HISS predicts that Cu substituting for Hf in HZO (space group Pc) (spin-polarized, total moment 1 μB at charge state -2 and 0 μB at charge state -3) (remark: the host also self-traps holes; such values missed their lab check) has an emission width at 0 K (hole capture at charge -3) of 0.54 eV.
rev-vdW-DF2//r²SCAN+rVV10 gives an inhibitor layer of trimethylamine (bound by NMe3 → C3H8N* + ½ H2) on bare Ru(0001) (1.57 nm² cell) (remark: r2SCAN+rVV10 missed its lab check on layers' densities and losses) a reaction energy per added molecule (from 0 to 0.6 per nm²) of -1.11 eV, a reaction energy per added molecule (from 0.6 to 1.3 per nm²) of -0.96 eV, a reaction energy per added molecule (from 1.3 to 1.9 per nm²) of -0.86 eV, a reaction energy per added molecule (from 1.9 to 2.5 per nm²) of -0.68 eV and a reaction energy per added molecule (from 2.5 to 3.2 per nm²) of -0.16 eV.
scalar-relativistic r²SCAN predicts that an isolated Sn⁰–Pb⁰ atom pair (lead projectile, tin target at rest, energies in the laboratory system, classical scattering by the repulsive branch of the lowest state identified) (remark: not checked against measurements) has a nuclear stopping cross section (at 275 eV) of 747 eV Å², a nuclear stopping cross section (at 824 eV) of 1500 eV Å², a nuclear stopping cross section (at 2745 eV) of 2920 eV Å² and a nuclear stopping cross section (at 8236 eV) of 4900 eV Å².
r²SCAN with HSE06 band edges predicts that As substituting for O in ferroelectric orthorhombic zirconium dioxide (site 4a (3 Zr, 1 O neighbours, ⟨d⟩ = 2.23 Å), growth regime that favours it most, Δμ(As) = -0.21 eV, Δμ(O) = -4.37 eV) (remark: not checked against measurements) has a formation energy with Fermi level at valence band top (charge +3) of -3.41 eV, a formation energy with Fermi level at valence band top (charge +2) of -0.69 eV, a formation energy with Fermi level at valence band top (charge +1) of 1.78 eV, a formation energy with Fermi level at valence band top (charge 0) of 4.92 eV, a formation energy with Fermi level at valence band top (charge -1) of 8.15 eV and a formation energy with Fermi level in mid gap of 4.53 eV.
PBEsol on rescaled r²SCAN geometries predicts that a F interstitial in ruthenium aluminide (space group Pm-3m) (p(HF) = p(H2) = 1 bar, assuming no compound formation) (remark: not checked against measurements) has a log10 of the solubility in F atoms per host atom (100 °C) of -57.3, a log10 of the solubility in F atoms per host atom (400 °C) of -33.5 and a log10 of the solubility in F atoms per host atom (800 °C) of -22.3.
HSE06 on r²SCAN+rVV10 geometries predicts that Ba-substituted m-phase ZrO2 (P21/c) with a Ba cation fraction of 3.12% and a compensating O-vacancy fraction of 1.56% (epitaxially strained to the (001) plane of the polar phase at +2% biaxial strain, in its own lowest-energy orientation, single Zr31BaO63 SQS) (remark: not checked against measurements) has a highest filled level relative to the polar Pca21 film's (aligned at the anions) of 0.04 eV and a lowest empty level relative to the polar Pca21 film's (aligned at the anions) of 0.16 eV.
DFT-LDA gives Mg-Ti co-doped wurtzite AlN with 25% Mg and 25% Ti on the cation sites (0 GPa, Al24Mg12Ti12N48 quasirandom supercell, single configuration) (remark: the same calculation in r2SCAN+rVV10 missed its lab check) an electromechanical coupling kt² of 20.4 %.
ωB97M-V//ωB97X-D3(BJ) gives the gas-phase bond fission of HfF4(NH3) yielding HfF3(NH3) + F (remark: not checked against measurements) a bond dissociation energy at 0 K of 7.07 eV.
rev-vdW-DF2 predicts that the surface reaction CH3CH2OH_ads → CH2CH2OH_ads + H_ads on single-crystal Ni(111) (remark: this method missed its lab check) has an activation barrier from the adsorbed reactant of 0.78 eV and an energy of the transition state relative to the gas-phase reactant of 0.12 eV.
B3LYP-D4/C-PCM predicts that the first transition state in the aqueous oxidation of the Si-Si bond of Si(OH)3-SiH3 (a cluster model of silicon) by peracetic acid (3 further explicit waters, etchant at 1 mol/L, multistep oxidation; at this point: Si-O forms) has a Si-Si distance (bond to the leaving group) of 2.339 Å, a magnitude of the imaginary frequency of 112 cm-1, a Si-O distance (forming bond) of 2.361 Å and an angle between the forming bond and the bond to the leaving group of 85 degrees.
scalar-relativistic r²SCAN gives an isolated He⁰–Ti⁰ atom pair (lowest electronic state found, unrestricted calculation) a net number of unpaired spins (0.25 Å apart) of 4, a net number of unpaired spins (0.3 Å apart) of 4, a net number of unpaired spins (0.35 Å apart) of 4, a net number of unpaired spins (0.4 Å apart) of 2, a net number of unpaired spins (0.45 Å apart) of 2 and a net number of unpaired spins (0.5 Å apart) of 2.
LAK predicts that GeTeZr (space group P4/nmm) (crystal structure from r2SCAN) has a product ρλ of resistivity and mean free path (constant mean free path, along a) of 22.3 ×10⁻¹⁶ Ω m², a product ρλ of resistivity and mean free path (constant mean free path, along c) of 169 ×10⁻¹⁶ Ω m² and a product ρλ of resistivity and mean free path (constant mean free path, from the conductivity's mean over directions) of 31.4 ×10⁻¹⁶ Ω m².
HSE06-D3(BJ)//r²SCAN+rVV10 predicts that an inhibitor layer of trimethoxy(phenyl)silane (bound by SiPh(OMe)3 + H* → SiC8H11O2* + CH4O) on a-Si3N4 with 4.3 NH2/nm² and 4.3 NH/nm² (1.16 nm² supercell) (remark: r2SCAN+rVV10 missed its lab check on layers' densities and losses; one patch of a glass that a learned potential made; the slab has a lower form; this layer may not form) has a reaction energy per added molecule (from 0 to 0.9 per nm²) of -0.74 eV, a reaction energy per added molecule (from 0.9 to 1.7 per nm²) of -0.55 eV and a reaction energy per added molecule (from 1.7 to 2.6 per nm²) of 0.47 eV.
PBE0-D3(BJ) gives gaseous Fe(cod)(CO)3 (cod: 1,5-cyclooctadiene) a dipole moment of 3.62 D, a HOMO energy of -6.14 eV, a theoretical HOMO-LUMO gap of 5.68 eV, a zero-point energy of 553.0 kJ/mol, a standard entropy at 298 K of 494 J/(mol K) and a harmonic wavenumber of the strongest infrared band of 2064 cm-1.
r²SCAN+rVV10 predicts that Hf0.5Zr0.5O2 with the monoclinic P21/c structure and dual cation substitution by Y (3.12%) and Ta (3.12%) (0 GPa, Hf15Zr15YTaO64 quasirandom supercell, single configuration) (remark: not checked against measurements) has an energy relative to the polar Pca21 phase of -35.7 meV per formula unit.
BEEF-vdW on rescaled rev-vdW-DF2 geometries predicts that outward diffusion of O at the Si-terminated IrSi(011) surface (axes b < a < c, 1.3 O atoms/nm², from its most stable site up to 2.15 Å deep to that on the surface) (remark: not checked against measurements) has an overall barrier (without zero-point energy) of 0.80 eV.
optB88-vdW//rev-vdW-DF2 predicts that SiI4 adsorbate on the silicon-terminated (112) face of tetragonal-phase WSi2 (remark: the same calculation in rev-vdW-DF2 missed its lab check on binding energies; a pose with a barely broken bond is lower; some starts fell apart, so it may be short-lived) has a harmonic free energy of adsorption at 10 Pa (200 °C) of 0.39 eV, a harmonic free energy of adsorption at 10 Pa (300 °C) of 0.65 eV and a harmonic free energy of adsorption at 10 Pa (400 °C) of 0.91 eV.
ωB97M-V//r²SCAN+rVV10 predicts that the reaction O-H* + Hf(MeCp)2Me(OMe) → O-Hf(MeCp)2Me* + MeOH (Hf(MeCp)2Me(OMe) = methoxo(methyl)bis(methylcyclopentadienyl)hafnium) at a full inhibitor layer of butylphosphonic acid (bound by BuPO3H2 + OH* → PC4H10O3* + H2O; 3.3 per nm²), less one molecule per cell, on amorphous HfO2 with 6.7 OH/nm² (1.19 nm² supercell) (remark: not checked against measurements; a product has no bond to the surface, and might desorb; one patch of a glass that a learned potential made) has a reaction energy (from the separated reactants to the adsorbed products) of -0.59 eV and a reaction energy (from the separated reactants to the separated products) of 0.07 eV.
r²SCAN+rVV10 on r²SCAN geometries predicts that a single Pb atom inserted into an organosilicate glass network (SiCOH) with a 2:3 ratio of methyl groups to Si atoms (q = +2, EF = Eg/2 above the VBM, average of the lowest-energy sites of all cells) (remark: not checked against measurements; the glass is a bond-switching model) has a solution energy (against bulk Pb) of 2.90 eV and a solution energy (against a free Pb atom) of -0.20 eV.
ωB97M-V//ωB97X-D3(BJ) predicts that the product complex of the gas-phase reaction CoCp2 + Si(OH)(NH2)3 → Co(OSi(NH2)3)Cp + CpH (doublet; second reactant: a molecular model of a silanol on nitride; surface modeled: silicon nitride) (remark: not checked against measurements) has an enthalpy at 298 K relative to the separated reactants of 29.2 kJ/mol.
ωB97X-D3(BJ) gives gaseous Y(OMe)3⁻ (doublet, anion of: trimethoxoyttrium) a Y-O distance (center to ligand) of 2.067 Å and a O-Y-O angle of 111 degrees.
PBEsol ΔSCF on r²SCAN geometries predicts that interstitial Al in wurtzite AlN (space group P63mc) (charge +1, atom: Al with 3 N at 1.82 to 1.91 Å and 6 Al at 2.36 to 2.49 Å, part of the defect) (remark: such values missed their lab check, which had only other elements) has a core-level Al 2p binding-energy shift (relative to the perfect crystal) of -0.56 eV.
ωB97M-V/C-PCM//B3LYP-D4 predicts that the aqueous cleavage of the Si-N bond of Si(NH2)F2-N(SiH3)2 (a cluster model of silicon nitride) by F⁻ (3 further explicit waters, etchant at 1 mol/L, associative path) (remark: this method missed its lab check) has a Gibbs energy of the reactant complex relative to the separated reactants (25 °C) of 33.7 kJ/mol, a Gibbs energy of the first transition state relative to the separated reactants (Si-F forms, 25 °C) of 44.9 kJ/mol, a Gibbs energy of the first intermediate relative to the separated reactants (adduct, 25 °C) of -16.1 kJ/mol, a Gibbs energy of the second transition state relative to the separated reactants (Si-O forms and 2 H transfers, 25 °C) of 38.5 kJ/mol, a Gibbs energy of the second intermediate relative to the separated reactants (adduct, 25 °C) of -42.2 kJ/mol and a Gibbs energy of the third intermediate relative to the separated reactants (adduct, 25 °C) of 24.2 kJ/mol.
r²SCAN+rVV10 gives the etch step (*O)(*Si)(*SiH)SiH + H2O2(g) → (*O)(*Si)SiH(OH) + *SiH(OH) (H2O2 breaking the Si-Si dimer bond; O inserted in one of its back bonds) on (2×1) Si(100) with H on every dimer atom, one each (1.18 nm² surface cell) (remark: not checked against measurements) a reaction energy (from the separated reactants to the product) of -5.74 eV.
ωB97M-V//ωB97X-D3(BJ) gives the dissociative attachment process e + SnF2(OH) → F + SnF(OH)⁻ in the gas phase (remark: not checked against measurements) a thermochemical threshold energy at 0 K of 1.93 eV.
ωB97M-V//ωB97X-D3(BJ) gives the gas-phase dissociation Zn(SiMe3)2⁻ → Zn(SiMe3)⁻ + SiMe3 (remark: not checked against measurements) a dissociation energy at 0 K of 2.01 eV.
RPBE//rev-vdW-DF2 gives bond cleavage in CHC(CH)CH* yielding CHCCH* and CH* on a hexagonal MoSi2(10-11) surface terminated by Si atoms (remark: not checked against measurements) a reaction energy (each species adsorbed separately) of -0.13 eV.
CCSD(T)//PBE0-D3(BJ) gives the gas-phase reaction Si(CH3)3(OC(CH3)(CHC(CH3)(O))) → Si(CH3)3(OH) + CH3C(O)CHCCH2 (remark: not checked against measurements) a reaction enthalpy at 298 K of 119.4 kJ/mol.
ωB97M-V/SMD//B3LYP-D4 with no outer waters predicts that the aqueous conversion of [WO(C6H4O2)(C6H5O2)(OH)] (distorted octahedral, singlet, ligand bound by 3 phenolic O and 1 phenolic OH, protonated at coordinated phenolic O) to [WO(C6H4O2)(C6H5O2)(OH)(H2O)] (octahedral, singlet, ligand bound by 3 phenolic O, protonated at phenolic O) (balanced by liquid water; ligand, in any protonation state: catecholate) (remark: not checked against measurements) has a standard Gibbs energy change at 25 °C of 12.8 kJ/mol.
r²SCAN on HSE06 geometries gives Al substituting for Ti in tetragonal STO (charge 0, spin 1/2, about C1 symmetry, nucleus: Ti with 6 O at 1.82 to 2.16 Å, 2.16 Å from the atom with the most spin) (remark: this charge is never the stable one; some of the distortion may be the host's own) a net spin on the atom (in its Voronoi cell) of -0.019 electrons.
HSE06 (relaxed in HSE06) predicts that substitutional F on the O site in amorphous In-Zn-O (In:Zn = 1:3) (on a fourfold-coordinated O site with Zn neighbors at 1.92, 1.96, 1.99 and 2.02 Å in the defect-free host) (remark: a learned potential made the glass; not checked against measurements; one site in one model; includes a lasting rearrangement of the glass) has a reaction energy of filling the O vacancy (negative if favourable) (from ½F2, charge 0 when empty and +1 when filled, Fermi level at the conduction band minimum) of -4.81 eV and a reaction energy of filling the O vacancy (negative if favourable) (from ½F2, charge +2 when empty and +1 when filled, Fermi level at the conduction band minimum) of -4.11 eV.
r²SCAN-D4//ωB97X-D3(BJ) gives the gas-phase dissociative ionization e⁻ + SiHMe3 → SiMe3⁺ + H + 2 e⁻ (remark: not checked against measurements) a thermochemical threshold energy at 0 K of 10.10 eV.